formula	symmetry	case	method	remark	result
monoclinic Nb2PdS6	C2/m	-	HSE06+D3(BJ)	-	density of states within about 0.4 eV of the Fermi level 0.074 states/eV per atom
Ca2RhIn3	R-3m	Ti substituting for Ca, 1 in 8	PBEsol	-	substitution energy 1.67 eV
orthorhombic PdBaCl4	Pbcn	substitutional copper on the palladium site, 1 in 4	HSE06	-	lattice constant a 6.971 Å; lattice constant b 12.66 Å; lattice constant c 7.613 Å; mean distance from the doped site to its 4 nearest neighbours 2.276 Å; change in volume per atom -0.386 %
tetragonal MgLiFrTe2	I-4m2	-	PBEsol	-	hole mass (harmonic mean over directions) 1.911 m_e; shear modulus (Hill average) 12.76 GPa; Young's modulus (Hill average) 31.54 GPa; elastic constant C11 42.53 GPa; elastic constant C12 8.88 GPa
Sr3Pd6Sn3As2P	Fmm2	-	SOGGA	-	density of states within about 0.4 eV of the Fermi level 0.470 states/eV per atom
tetragonal Ga3ZnAg4La2	P-4m2	-	HSE06	-	density of states within about 0.4 eV of the Fermi level 0.530 states/eV per atom
SnPd5Se2	-	ultrathin sheet	BEEF-vdW	-	calculated gap between filled and empty levels 0.000 eV
monoclinic InCuGeO4	Cc	substitutional chromium on the germanium site, 1 in 4	B3LYP	-	calculated widest gap near the Fermi level 1.725 eV; calculated gap between filled and empty levels 1.725 eV; net spin moment of the cell 2 μB
orthorhombic ordered YAs0.75Sb0.25	Cmmm	neutral vacancy on the arsenic sublattice (site 1 of 2), 32-atom cell	optB88-vdW	-	density of states within about 0.4 eV of the Fermi level 0.198 states/eV per atom
CaCu5-type Pt5Sr	-	neutral argon at an interstitial site, 36-atom cell, Sr-rich	LAK	doubtful: it includes the strain energy of another functional's geometry	formation energy 4.26 eV
tetragonal Ru4VSc3	P4/mmm	(110) face, 8.8 Å film	PBEsol	-	surface energy 2.24 J/m²
tetragonal Fe4ZrGe2	P42/mnm	-	LDA	-	density of states within about 0.4 eV of the Fermi level 0.957 states/eV per atom; spin polarisation near the Fermi level 1.93 %; largest spin moment on one atom 1.216 μB
Hf6Zr2CN7	Pmmm	B substituting for N (site 5 of 5), 1 in 14	HSE06	-	density of states within about 0.4 eV of the Fermi level 0.207 states/eV per atom
orthorhombic IrNb	Pmma	substitutional molybdenum on the niobium site (site 2 of 2), 1 in 12	MACE-MPA-0 (machine-learned potential)	-	substitution energy 0.48 eV
orthorhombic Sn3Rh4Sr2Sb	C222	-	r2SCAN+SOC	-	density of states within about 0.4 eV of the Fermi level 0.532 states/eV per atom
tetragonal W2Nb5	I4/mmm	(100) face, 8.0 Å film	HSE06	doubtful: it includes the strain energy of another functional's geometry	surface energy 2.99 J/m²